Simulation summary

Crystal & Space group & System & Functional & Result \\
\hline
AlCo$_3$Ga$_2$ & P4/mmm & - & MS-B86bl & density of states within about 0.4 eV of the Fermi energy 0.558 states/eV per atom \\
Co2Pt2Ni3Al7 & P4/mmm & on the lattice of Ir2Pt2Ni3Al7 & r²SCAN & density of states within about 0.4 eV of the Fermi energy 0.457 states/eV per atom; modulus of rigidity (Hill average) 58.23 GPa; aggregate Young's modulus Y (VRH) 154.8 GPa; elastic tensor component C$_{11}$ 197.3 GPa; elastic tensor component C$_{12}$ 115.7 GPa; elastic tensor component C$_{13}$ 140.2 GPa \\
Ag$_3$Ga$_2$Se$_6$Tl & C2/m & - & r²SCAN & density of states within about 0.4 eV of the Fermi energy 0.379 states/eV per atom \\
Ag$_2$C$_3$S$_3$ & P$\bar{1}$ & - & BEEF-vdW & density of states within about 0.4 eV of the Fermi energy 0.204 states/eV per atom \\